Simulation summary

formula	system	theory	remark	result
amorphous In-Ga-Zn oxide (In:Ga:Zn = 4:1:1)	O atom (neighbours Ga at 1.82 Å (which has 4 O), In at 2.08 Å (5 O), In at 2.11 Å (4 O); 2.57 Å from the defect) at an O vacancy (charge 0; the missing O was bonded to 2 In and 1 Ga; nearest metals In at 1.3 Å, In at 1.9 Å, Ga at 2.6 Å, Zn at 3.1 Å and In at 3.9 Å), 1 eV broadening, energy scale calibrated to ZnO's measured peak	r²SCAN with a full core hole	such values missed their lab check; a learned potential made the glass	onset of the O K-edge absorption (where the cross-section reaches 0.25 Mb) 531.79 eV; centroid of the O K-edge absorption (over 528 to 548 eV) 538.31 eV; peak energy of the O K-edge absorption (1st of 4 peaks) 532.8 eV; peak energy of the O K-edge absorption (2nd of 4 peaks) 535.3 eV; peak energy of the O K-edge absorption (3rd of 4 peaks) 536.9 eV; peak energy of the O K-edge absorption (4th of 4 peaks) 538.5 eV
amorphous ternary oxide containing indium and gallium in a mole ratio of 1 to 1	O atom (neighbours Ga at 1.84 Å (which has 4 O), Ga at 1.85 Å (4 O), In at 2.20 Å (6 O)), defect-free, melt-quenched sample 6, broadened by 1 eV, energy scale aligned to the experimental peak of ZnO	r²SCAN with a full core hole	such values missed their lab check; a learned potential made the glass	onset of the O K-edge absorption (where the cross-section reaches 0.25 Mb) 532.47 eV; centroid of the O K-edge absorption (over 528 to 548 eV) 538.74 eV; peak energy of the O K-edge absorption (1st of 4 peaks) 534.4 eV; peak energy of the O K-edge absorption (2nd of 4 peaks) 536.8 eV; peak energy of the O K-edge absorption (3rd of 4 peaks) 538.5 eV; peak energy of the O K-edge absorption (4th of 4 peaks) 543.3 eV
amorphous oxide with a metal composition of In:Ga:Zn = 3:2:1	O atom (neighbours Ga at 1.88 Å (which has 4 O), Zn at 2.07 Å (4 O), In at 2.10 Å (4 O), Zn at 2.49 Å (5 O); 2.48 Å from the defect) at an O vacancy (charge +2; the missing O was bonded to 1 In, 1 Ga and 2 Zn; nearest metals In at 2.2 Å, Zn at 2.3 Å, Ga at 2.5 Å, Zn at 2.6 Å and In at 3.6 Å), 1 eV line broadening, absolute energy scale set by the measured peak of ZnO	LAK with a full core hole on r²SCAN geometries	such values missed their lab check; a learned potential made the glass; includes a lasting rearrangement of the glass	onset of the O K-edge absorption (where the cross-section reaches 0.25 Mb) 532.08 eV; centroid of the O K-edge absorption (over 528 to 548 eV) 538.05 eV; peak energy of the O K-edge absorption (1st of 2 peaks) 533.7 eV; peak energy of the O K-edge absorption (2nd of 2 peaks) 535.4 eV
amorphous In-Ga-Zn oxide (In:Ga:Zn = 2:1:3)	O atom (of those within 4 Å) whose 1s level changes most at an O vacancy (charge +2)	r²SCAN with a full core hole	such values missed their lab check; a learned potential made the glass; some sites include a lasting rearrangement of the glass	onset of the O K-edge absorption (where the cross-section reaches 0.25 Mb, with 1 eV broadening, calibrated to ZnO's measured peak, mean over the 7 sites where it's bonded to 1 In and 3 Zn) 531.60 eV; centroid of the O K-edge absorption (over 528 to 548 eV, with 1 eV broadening, calibrated to ZnO's measured peak, mean over 30 sites) 538.46 eV; centroid of the O K-edge absorption (over 528 to 548 eV, with 1 eV broadening, calibrated to ZnO's measured peak, lowest of 30 sites) 537.88 eV; centroid of the O K-edge absorption (over 528 to 548 eV, with 1 eV broadening, calibrated to ZnO's measured peak, highest of 30 sites) 539.00 eV; scatter (1σ) of the centroid of the O K-edge absorption (over 30 sites) 0.26 eV; centroid of the O K-edge absorption (over 528 to 548 eV, with 1 eV broadening, calibrated to ZnO's measured peak, mean over the 3 sites where it's bonded to 3 In and 1 Zn) 538.25 eV
amorphous In-Zn oxide (In:Zn = 5:1)	O atom (neighbours In at 2.08 Å (which has 5 O), In at 2.14 Å (6 O), In at 2.21 Å (6 O), In at 2.30 Å (6 O)), defect-free, quenched sample 5, 1 eV broadening, energy scale calibrated to ZnO's measured peak	r²SCAN with a full core hole	such values missed their lab check; a learned potential made the glass	onset of the O K-edge absorption (where the cross-section reaches 0.25 Mb) 532.00 eV; centroid of the O K-edge absorption (over 528 to 548 eV) 538.31 eV; peak energy of the O K-edge absorption (1st of 3 peaks) 533.9 eV; peak energy of the O K-edge absorption (2nd of 3 peaks) 536.1 eV; peak energy of the O K-edge absorption (3rd of 3 peaks) 540.1 eV
Ga2O3 with an amorphous structure	O atom (neighbours Ga at 1.83 Å (which has 4 O), Ga at 1.87 Å (4 O), Ga at 1.91 Å (5 O); 3.2 Å from the defect) at an O vacancy (charge +2; the missing O was bonded to 3 Ga; nearest metals Ga at 1.8 Å, Ga at 2.1 Å, Ga at 2.4 Å, Ga at 2.8 Å and Ga at 3.3 Å), 1 eV line broadening, absolute energy scale set by the measured peak of ZnO	r²SCAN with a full core hole	such values missed their lab check; a learned potential made the glass; the structure isn't a minimum in HSE06; includes a lasting rearrangement of the glass	onset of the O K-edge absorption (where the cross-section reaches 0.25 Mb) 533.13 eV; centroid of the O K-edge absorption (over 528 to 548 eV) 539.01 eV; peak energy of the O K-edge absorption (1st of 2 peaks) 534.8 eV; peak energy of the O K-edge absorption (2nd of 2 peaks) 539.3 eV
amorphous In-Ga oxide (In:Ga = 2:1)	O atom (neighbours Ga at 1.92 Å (which has 5 O), Ga at 1.94 Å (4 O), In at 2.06 Å (5 O)), defect-free, quenched sample 5, 1 eV broadening, energy scale calibrated to ZnO's measured peak	LAK with a full core hole on r²SCAN geometries	such values missed their lab check; a learned potential made the glass	onset of the O K-edge absorption (where the cross-section reaches 0.25 Mb) 531.88 eV; centroid of the O K-edge absorption (over 528 to 548 eV) 538.41 eV; peak energy of the O K-edge absorption (1st of 2 peaks) 534.1 eV; peak energy of the O K-edge absorption (2nd of 2 peaks) 537.2 eV
amorphous ternary oxide containing gallium and zinc in a mole ratio of 2 to 1	O atom (neighbours Ga at 1.84 Å (which has 4 O), Ga at 1.89 Å (3 O), Zn at 2.05 Å (4 O); 2.44 Å from the defect) at an O vacancy (charge 0; the missing O was bonded to 2 Ga and 1 Zn; nearest metals Ga at 1.4 Å, Ga at 1.7 Å, Zn at 2.1 Å, Ga at 3.5 Å and Ga at 3.8 Å), 1 eV line broadening, absolute energy scale set by the measured peak of ZnO	r²SCAN with a full core hole	such values missed their lab check; a learned potential made the glass	onset of the O K-edge absorption (where the cross-section reaches 0.25 Mb) 532.05 eV; centroid of the O K-edge absorption (over 528 to 548 eV) 538.69 eV; peak energy of the O K-edge absorption (1st of 3 peaks) 533.2 eV; peak energy of the O K-edge absorption (2nd of 3 peaks) 537.2 eV; peak energy of the O K-edge absorption (3rd of 3 peaks) 543.4 eV
amorphous oxide with a metal composition of In:Ga:Zn = 5:1:6	O atom (neighbours Zn at 1.90 Å (which has 4 O), Zn at 1.90 Å (4 O), Zn at 2.00 Å (4 O), Zn at 2.05 Å (4 O)), defect-free, melt-quenched sample 6, broadened by 1 eV, energy scale aligned to the experimental peak of ZnO	r²SCAN with half a core hole	such values missed their lab check; a learned potential made the glass	onset of the O K-edge absorption (where the cross-section reaches 0.25 Mb) 532.10 eV; centroid of the O K-edge absorption (over 528 to 548 eV) 539.02 eV; peak energy of the O K-edge absorption (1st of 4 peaks) 534.3 eV; peak energy of the O K-edge absorption (2nd of 4 peaks) 537.3 eV; peak energy of the O K-edge absorption (3rd of 4 peaks) 543.3 eV; peak energy of the O K-edge absorption (4th of 4 peaks) 545.3 eV
amorphous In-Ga-Zn oxide (In:Ga:Zn = 2:1:1)	O atom (neighbours Zn at 1.91 Å (which has 3 O), Zn at 1.97 Å (4 O), In at 2.15 Å (5 O), Zn at 2.19 Å (5 O)), defect-free, quenched sample 7, 1 eV broadening, energy scale calibrated to ZnO's measured peak	LAK with a full core hole on r²SCAN geometries	such values missed their lab check; a learned potential made the glass	onset of the O K-edge absorption (where the cross-section reaches 0.25 Mb) 531.85 eV; centroid of the O K-edge absorption (over 528 to 548 eV) 538.19 eV; peak energy of the O K-edge absorption (1st of 3 peaks) 533.4 eV; peak energy of the O K-edge absorption (2nd of 3 peaks) 537.8 eV; peak energy of the O K-edge absorption (3rd of 3 peaks) 542.1 eV
reduced-density amorphous InGaZnO4 (ρ = 5.53 g cm⁻³)	O atom (neighbours Zn at 1.88 Å (which has 3 O), Zn at 1.93 Å (4 O), In at 2.01 Å (4 O); 3.39 Å from the defect) at an O vacancy (charge +2; the missing O was bonded to 2 In and 1 Zn; nearest metals Zn at 2.8 Å, In at 2.9 Å, Zn at 3.2 Å, In at 3.3 Å and Ga at 3.6 Å), 1 eV line broadening, absolute energy scale set by the measured peak of ZnO	LAK with a full core hole on r²SCAN geometries	such values missed their lab check; a learned potential made the glass	onset of the O K-edge absorption (where the cross-section reaches 0.25 Mb) 531.08 eV; centroid of the O K-edge absorption (over 528 to 548 eV) 538.53 eV; peak energy of the O K-edge absorption (1st of 4 peaks) 533.9 eV; peak energy of the O K-edge absorption (2nd of 4 peaks) 536.8 eV; peak energy of the O K-edge absorption (3rd of 4 peaks) 540.8 eV; peak energy of the O K-edge absorption (4th of 4 peaks) 547.5 eV
amorphous oxide with a metal composition of In:Ga:Zn = 1:2:1	O atom (of those within 4 Å) whose 1s level changes most at an O vacancy (charge +2)	r²SCAN with half a core hole	such values missed their lab check; a learned potential made the glass; some sites aren't minima in HSE06; some sites include a lasting rearrangement of the glass	onset of the O K-edge absorption (where the cross-section reaches 0.25 Mb, with 1 eV broadening, calibrated to ZnO's measured peak, mean over 34 sites) 532.05 eV; onset of the O K-edge absorption (where the cross-section reaches 0.25 Mb, with 1 eV broadening, calibrated to ZnO's measured peak, lowest of 34 sites) 530.58 eV; onset of the O K-edge absorption (where the cross-section reaches 0.25 Mb, with 1 eV broadening, calibrated to ZnO's measured peak, highest of 34 sites) 533.25 eV; scatter (1σ) of the onset of the O K-edge absorption (over 34 sites) 0.59 eV; onset of the O K-edge absorption (where the cross-section reaches 0.25 Mb, with 1 eV broadening, calibrated to ZnO's measured peak, mean over the 6 sites where it's bonded to 2 Ga and 1 Zn) 532.53 eV; onset of the O K-edge absorption (where the cross-section reaches 0.25 Mb, with 1 eV broadening, calibrated to ZnO's measured peak, mean over the 3 sites where it's bonded to 2 Ga and 2 Zn) 532.46 eV
amorphous ternary oxide containing indium and gallium in a mole ratio of 1 to 2	O atom (neighbours Ga at 1.83 Å (which has 4 O), In at 2.12 Å (5 O), In at 2.26 Å (6 O)), defect-free, melt-quenched sample 5, broadened by 1 eV, energy scale aligned to the experimental peak of ZnO	LAK with a full core hole on r²SCAN geometries	such values missed their lab check; a learned potential made the glass	onset of the O K-edge absorption (where the cross-section reaches 0.25 Mb) 532.02 eV; centroid of the O K-edge absorption (over 528 to 548 eV) 537.96 eV; peak energy of the O K-edge absorption (the only peak) 533.8 eV
amorphous In-Zn oxide (In:Zn = 1:5)	O atom (neighbours Zn at 1.97 Å (which has 4 O), In at 2.07 Å (5 O), Zn at 2.08 Å (5 O)), defect-free, quenched sample 6, 1 eV broadening, energy scale calibrated to ZnO's measured peak	LAK with a full core hole on r²SCAN geometries	such values missed their lab check; a learned potential made the glass	onset of the O K-edge absorption (where the cross-section reaches 0.25 Mb) 531.12 eV; centroid of the O K-edge absorption (over 528 to 548 eV) 538.07 eV; peak energy of the O K-edge absorption (1st of 3 peaks) 533.6 eV; peak energy of the O K-edge absorption (2nd of 3 peaks) 538.0 eV; peak energy of the O K-edge absorption (3rd of 3 peaks) 546.4 eV
amorphous Ga-Zn oxide (Ga:Zn = 5:1)	O atom (neighbours Ga at 1.80 Å (which has 4 O), Ga at 1.83 Å (5 O), Zn at 2.07 Å (4 O)), defect-free, quenched sample 4, 1 eV broadening, energy scale calibrated to ZnO's measured peak	r²SCAN with a full core hole	such values missed their lab check; a learned potential made the glass	onset of the O K-edge absorption (where the cross-section reaches 0.25 Mb) 532.48 eV; centroid of the O K-edge absorption (over 528 to 548 eV) 538.95 eV; peak energy of the O K-edge absorption (1st of 3 peaks) 534.2 eV; peak energy of the O K-edge absorption (2nd of 3 peaks) 539.0 eV; peak energy of the O K-edge absorption (3rd of 3 peaks) 546.7 eV
amorphous oxide with a metal composition of In:Ga:Zn = 1:1:2	O atom (neighbours Ga at 1.90 Å (which has 4 O), Zn at 1.94 Å (4 O), Ga at 2.06 Å (5 O), In at 2.41 Å (5 O)), defect-free, melt-quenched sample 8, broadened by 1 eV, energy scale aligned to the experimental peak of ZnO	r²SCAN with a full core hole	such values missed their lab check; a learned potential made the glass	onset of the O K-edge absorption (where the cross-section reaches 0.25 Mb) 532.44 eV; centroid of the O K-edge absorption (over 528 to 548 eV) 538.41 eV; peak energy of the O K-edge absorption (1st of 3 peaks) 535.5 eV; peak energy of the O K-edge absorption (2nd of 3 peaks) 538.0 eV; peak energy of the O K-edge absorption (3rd of 3 peaks) 545.4 eV